Simulation summary

At the DFT (r2SCAN) level, a Mn interstitial defect (Mnᵢ) in PbZrO₃ in No. 55 (remark: a lower state may be missing) shows a local moment on the Mn atom (charge 0, in its PAW sphere) of 3.26 μB, a local moment on the Mn atom (charge -1, in its PAW sphere) of 3.72 μB, a local moment on the Mn atom (charge -4, in its PAW sphere) of 3.37 μB and a local moment on the Mn atom (charge -5, in its PAW sphere) of 2.31 μB.